At the DFT-r2SCAN level, monoclinic LaYMn<sub>2</sub>Si<sub>4</sub> (Pm, #6) shows a resistivity–mean free path product along the worst axis of 38.0 ×10⁻¹⁶ Ω m².

According to DFT-r2SCAN, monoclinic Ni<sub>5</sub>Si (C2/m, #12) (remark: metallic, and in good metals electrons carry most of the heat) has a bulk modulus divided by modulus of rigidity of 2.52, a longitudinal sound velocity of 6.41 km s⁻¹, a transverse sound velocity of 3.27 km s⁻¹, a v<sub>m</sub> of 3.66 km s⁻¹, a characteristic Debye temperature Θ of 499 K and a minimum lattice thermal conductivity of 1.5 W/m-K.

At the DFT-r2SCAN level, tetragonal Zr<sub>2</sub>Rh<sub>2</sub>Ag (P4/mbm, #127) shows a principal EFG component V<sub>zz</sub> at the Ag site of 12.8 ×10²¹ V/m² and an asymmetry parameter η of the Ag EFG tensor of 0.00.

According to r²SCAN+rVV10, HfSiTe4 (Cmc21) has an a-axis electron effective mass of 0.39 m_0, an electron effective mass m<sub>e</sub>* along the c direction of 0.44 m_0 and a conduction-band effective mass along b of 0.68 m_0.

At the DFT-r2SCAN level, tetragonal BaZn<sub>4</sub>Sn<sub>3</sub> (P4/mmm, #123) shows an abs. cross section per particle volume (small sphere in water, 400–700 nm) of 11 μm²/μm³ and an abs. cross section per particle volume (small sphere in water, 700–1350 nm) of 4.7 μm²/μm³.

According to r²SCAN+U+rVV10, monoclinic (VO)<sub>2</sub>(SeO<sub>3</sub>)<sub>2</sub>·5H<sub>2</sub>O (C2/c, #15) has a bulk modulus B of 38 GPa.

At the r²SCAN+rVV10 level, monoclinic FrTlSb (C2/m, #12) shows a mean atomic volume of 43.3 Å3/atom.

According to DFT-r2SCAN, Rb3PaO4 (Cmmm) has a principal EFG component V<sub>zz</sub> at the Pa site of 51.8 ×10²¹ V/m² and an asymmetry parameter η of the Pa EFG tensor of 0.25.

At the DFT-r2SCAN level, monoclinic Ce<sub>5</sub>NdN<sub>6</sub> (C2/m, #12) shows a nearest-neighbour Ce–N distance of 2.50 Å and a nearest-neighbour Nd–N distance of 2.59 Å.

According to DFT-r2SCAN, orthorhombic Sc<sub>7</sub>Cu<sub>2</sub>Se<sub>2</sub> (Imm2, #44) has a net magnetic moment μ of 0.20 μB per atom.

According to DFT-r2SCAN, orthorhombic Ag<sub>2</sub>GaS<sub>3</sub> (Imm2, #44) has a modulus of rigidity of 15.8 GPa, a Young's modulus (Y) of 43.9 GPa, a Poisson ratio (ν) of 0.39, a ρ of 4.83 g/cc, a bulk modulus B of 63.2 GPa and an A<sub>U</sub> of 1.3.

According to r²SCAN+rVV10, orthorhombic CsNaVTe<sub>3</sub> (Cmcm, #63) has a V spin moment magnitude (with SOC) of 1.40 μ_B.

At the DFT-r2SCAN level, hexagonal BaMgSiO<sub>4</sub> (P6<sub>3</sub>, #173) shows a C<sub>11</sub> of 128 GPa, a C<sub>12</sub> of 65.5 GPa, a C<sub>13</sub> of 48.8 GPa, a C<sub>33</sub> of 123 GPa and a C<sub>44</sub> of 38.1 GPa.

According to DFT-r2SCAN, V2W3Mo (C2/m) has a formation energy of -0.08 eV atom⁻¹.

According to DFT-r2SCAN, Li2AgPaS4 (P2/m) has a mean atomic volume of 19.7 Å3/atom.

According to DFT-r2SCAN, δ-NbNi<sub>3</sub> has a bulk modulus B of 231 GPa.

According to DFT-r2SCAN, orthorhombic Ba<sub>4</sub>CaZr<sub>5</sub>O<sub>15</sub> (Cmmm, #65) has an electronic band gap at the r2SCAN level without SOC of 3.73 eV.

According to DFT-r2SCAN, trigonal Ba<sub>2</sub>H<sub>3</sub>At (P-3m1, #164) has an average Bader volume of Ba of 27.5 Å3, an average Bader volume of H of 13.0 Å3 and an average Bader volume of At of 53.2 Å3.

At the DFT-r2SCAN level, orthorhombic La<sub>2</sub>NiIrZn<sub>4</sub> (Amm2, #38) shows an optical reflectivity R at 450 nm of 52 %, an optical reflectivity R at 550 nm of 54 %, an optical reflectivity R at 633 nm of 51 % and an optical reflectivity R at 650 nm of 51 %.

At the DFT-r2SCAN level, tetragonal YPtGa<sub>6</sub> (P4/mmm, #123) shows an interband part of Im ε(ω) at a photon energy of 3 eV of 18 and an interband part of Im ε(ω) at a photon energy of 5 eV of 7.1.

According to DFT-r2SCAN, tetragonal UAu<sub>2</sub>Si<sub>2</sub> (P4/nmm, #129) has a U 6d PDOS at E<sub>F</sub> (states/eV/U atom) of 0.44, a U 5f PDOS at E<sub>F</sub> (states/eV/U atom) of 0.79, an Au 5d PDOS at E<sub>F</sub> (states/eV/Au atom) of 0.098 and a Si 3p PDOS at E<sub>F</sub> (states/eV/Si atom) of 0.24.

At the DFT-r2SCAN level, Ca3Ag4Sn4 (Immm) shows a L* of 80, a CIE 1976 a* coordinate of 1, a b* (CIELAB color) of 8 and a C* value in CIELAB color space of 8.

At the DFT-r2SCAN level, PdTiO4 (I41md) shows a mean Bader effective charge Q<sub>B</sub> of Pd of 1.59 e, a mean Bader effective charge Q<sub>B</sub> of Ti of 2.38 e and a mean Bader effective charge Q<sub>B</sub> of O of -0.99 e.

According to DFT-HSE06, ZnRh<sub>2</sub>O<sub>4</sub> spinel has a calculated direct band gap of 2.90 eV and a calculated E<sub>gap</sub> with SO coupling of 2.91 eV. Experimentally, ZnRh2O4 (Fd-3m) has a band gap of 2.2 eV (spinel, approximate value) and an optical gap of 2.1 eV (absorption onset, p-type).